Simulation summary

Calculations on TiV2C2 (Immm) with r2SCAN yield a density of states within about 0.2 eV of the Fermi energy of 0.379 states/eV per atom.

Calculations on V6NO (R-3) with r2SCAN yield a density of states within about 0.2 eV of the Fermi energy of 0.795 states/eV per atom.